When MgP2TiSe6 (C2) is calculated with HSE06+D3(BJ)-ATM (remark: not the ground state), the net magnetization is 0.2 μ_B/atom.

When R-phase bismuth iron oxide (+3% (0001) biaxial strain) is calculated with DFT-HSE06, the calculated direct gap Eg,dir is 3.297 eV and the largest atomic spin magnetic moment is 4.120 Bohr magnetons. Experiment gives unstrained BiFeO3 (R3c) an ordered moment of 3.8 μB (for Fe, approximate).